Simulation summary

MoBO3 in No. 167, double counting: following, bands: r2scan, kelvin: 600 by r²SCAN+DMFT at 600 K => magnetic-ion character at the poorer band edge in DMFT, set to 0 if gapless or if a wide band determines the gap 86 %
Mg3TaO5 in No. 1 by r2SCAN => net magnetization 0.0 μB per atom
BiO2 in No. 15 by G0W0@r²SCAN (with r²SCAN's spin-orbit coupling added) => calculated spin-orbit-corrected G0W0 minimum direct gap 2.60 eV, smallest vertical gap minus band gap by single-shot GW including spin-orbit effects 0.11 eV
SrTcO3 in Pm-3m by r2SCAN => bulk modulus B0 191 GPa